- InGaZnO4 [P2/m], Al on Ga's site next to Al on Ga's site, Ga and Zn ordered in rows, charge 0: r2SCAN meta-GGA (remark: such values missed their lab check, which had only other elements) initial-state Zn 2p binding-energy shift from the perfect crystal (one atom 2.7 Å from the defect's centre) 0.08 eV, initial-state Ga 2p binding-energy shift from the perfect crystal (mean over 2 atoms 3.5 Å from the defect's centre) 0.07 eV, initial-state Zn 2p binding-energy shift from the perfect crystal (mean over 2 atoms 4.3 Å from the defect's centre) 0.05 eV
- dissociation of adsorbed CF3 into adsorbed CF2 and F on Mo(110): rev-vdW-DF2 (remark: not checked against measurements) reaction energy (each species adsorbed separately) -1.00 eV
- clean Ru(0001), reaction SiMe3(NHSiMe3) → hmds* + H* (by N-H scission; SiMe3(NHSiMe3) = hexamethyldisilazane), 1.01 nm² periodic slab model: r2SCAN+rVV10 (remark: this method missed its lab check on barriers) activation barrier (from the adsorbed state) 0.93 eV, transition-state energy (relative to the separated reactants) -0.14 eV
- monoclinic HfO2 [P21/c], Ti on Hf's site next to interstitial H, charge +1, atom: Ti with 7 O at 1.86 to 2.33 Å and 1 H at 2.30 Å, part of the defect: PBEsol ΔSCF on r2SCAN geometries (remark: such values missed their lab check, which had only other elements) core-level Ti 2p binding-energy shift (relative to Ti on Hf's site at charge 0) 0.23 eV
- amorphous Si3N4 with 4.3 NH2 and 4.3 NH per nm², reaction [C5H7O2]* + Ru(EtCp)2 → EtCp* + [C5H7O2]Ru(EtCp) (Ru(EtCp)2 = bis(ethylcyclopentadienyl)ruthenium) at a full inhibitor layer of acetylacetone (enol) (bound by Hacac + NH2* → C5H7O2* + NH3; 3.4 per nm²), less one molecule per cell,, 1.16 nm² cell, gas at 10 Pa: transition-state theory on HSE06-D3(BJ)//r2SCAN+rVV10 (remark: not checked against measurements; from a constrained structure, not a true saddle; its edge-sharing tetrahedra may be unusually reactive; one patch of a glass that a learned potential made; the final products' energy is unknown; the slab has a lower form; with estimated vibrations) log10 of the net rate per site in s⁻¹, ignoring competing reactions (150 °C) -74.6, log10 of the net rate per site in s⁻¹, ignoring competing reactions (250 °C) -60.6, log10 of the net rate per site in s⁻¹, ignoring competing reactions (350 °C) -51.1
- gas-phase dissociation SiCpH2 → SiCpH + H: r2SCAN-D4//ωB97X-D3(BJ) (remark: not checked against measurements) bond dissociation energy at 0 K 2.34 eV
- w-GaN:In with In at 50% of cation sites, unstressed, one Ga24In24N48 SQS, uniform polarity inversion across the flat-layer hexagonal state: DFT (PBEsol) (remark: the same calculation in r2SCAN+rVV10 missed its lab check; real films switch at far lower fields) intrinsic coercive field from the path's steepest slope (forward) 33.2 MV/cm, intrinsic coercive field from the path's steepest slope (backward) 33.0 MV/cm
- diamond cubic elemental silicon [Fd-3m, cubic], N(Si)–O(i) center, charge -1, atom: Si with 1 O at 1.62 Å, 1 N at 1.78 Å and 2 Si at 2.34 to 2.43 Å, 1.6 Å from the defect: HSE06 ΔSCF on r2SCAN geometries (remark: such values missed their lab check; one k-point can split like atoms by about 0.3 eV; the frozen core may make Si's shifts 10 to 20% too large) core-level Si 2p binding-energy shift (relative to the perfect crystal) 1.17 eV